S8O (Cmc21)
functional: revPBE+D3
enthalpy of formation: -0.1 eV atom⁻¹

LaCuTiO4 (Cmme)
functional: r2SCAN
enthalpy of formation: -2.9 eV atom⁻¹

Nb2C3 (I-43d)
functional: r2SCAN
enthalpy of formation: 0.1 eV atom⁻¹

KCuS (Pnma)
functional: PBE
enthalpy of formation: -0.8 eV atom⁻¹

Mn2Cu5Zn (P4/mmm)
functional: r2SCAN
enthalpy of formation: 0.0 eV atom⁻¹

PaNbN2 (Pnma)
functional: r2SCAN
enthalpy of formation: -1.6 eV atom⁻¹

Pr3Cr4Si6C2 (Cmmm)
functional: PBE
enthalpy of formation: -0.5 eV atom⁻¹

NaBF4 (Pmn21)
functional: LDA
enthalpy of formation: -3.2 eV atom⁻¹
experiment: NaBF4 (Cmcm): formation enthalpy -1844.7 kJ/mol (298 K)

PbMnF6 (R-3m)
functional: r2SCAN+U
enthalpy of formation: -2.6 eV atom⁻¹

CsCuO (P4/mmm)
functional: r2SCAN
enthalpy of formation: -0.9 eV atom⁻¹

Cs2Ge2I3Br3 (R3m)
functional: r2SCAN+rVV10
enthalpy of formation: -1.1 eV atom⁻¹

Lu2CoRhO6 (P21/c)
functional: r2SCAN+U
enthalpy of formation: -2.5 eV atom⁻¹

Ca3Sc5N7 (R3m)
functional: r2SCAN
enthalpy of formation: -1.6 eV atom⁻¹

LiHg (Fd-3m)
functional: r2SCAN
enthalpy of formation: -0.3 eV atom⁻¹
experiment: LiHg (Pm-3m): formation enthalpy -20.8 kcal/mol

NiSnF6 (R-3)
functional: PBE
enthalpy of formation: -2.2 eV atom⁻¹

WSeICl2 (Immm)
functional: r2SCAN+rVV10
enthalpy of formation: -0.8 eV atom⁻¹

BeHfO3 (R-3c)
functional: PBE
enthalpy of formation: -3.1 eV atom⁻¹

Ca2Ru2O7 (Fd-3m)
functional: r2SCAN
enthalpy of formation: -2.0 eV atom⁻¹

LaPdIn2 (Cmcm)
functional: r2SCAN
enthalpy of formation: -0.8 eV atom⁻¹

Ba(OH)Cl·2H2O (P4/nmm)
functional: PBE
enthalpy of formation: -1.5 eV atom⁻¹
experiment: BaCl2Ba(OH)2(H2O)4 (phase not stated): formation enthalpy -3037.6 kJ/mol, or -1.5741 eV/atom (298 K)

LaNiSb (P63/mmc)
functional: r2SCAN+rVV10
enthalpy of formation: -1.0 eV atom⁻¹

Ta2Ni9Zn (R-3m)
functional: r2SCAN
enthalpy of formation: -0.2 eV atom⁻¹

InVO4 (Cmcm)
functional: r2SCAN
enthalpy of formation: -2.3 eV atom⁻¹

ZnMnCl4 (P2/m)
functional: r2SCAN+U+rVV10
enthalpy of formation: -1.5 eV atom⁻¹

SmZn3As3 (P63/mmc)
functional: r2SCAN
enthalpy of formation: -0.7 eV atom⁻¹

Hf3TaC4 (R-3m)
functional: r2SCAN
enthalpy of formation: -1.0 eV atom⁻¹

SmBi3 (Pm-3m)
functional: r2SCAN+rVV10
enthalpy of formation: -0.5 eV atom⁻¹

EuGaGe (P63/mmc)
functional: r2SCAN
enthalpy of formation: -0.7 eV atom⁻¹

LaRuCuP2 (P4/nmm), no spin
functional: r2SCAN
enthalpy of formation: -1.0 eV atom⁻¹

EuZrP2 (R-3m)
functional: r2SCAN
enthalpy of formation: -1.6 eV atom⁻¹

Tm6In2B (Fm-3m)
functional: PBEsol
enthalpy of formation: -0.4 eV atom⁻¹

Ca2Mn2AsCl5 (P-3m1)
functional: r2SCAN+U+rVV10
enthalpy of formation: -1.9 eV atom⁻¹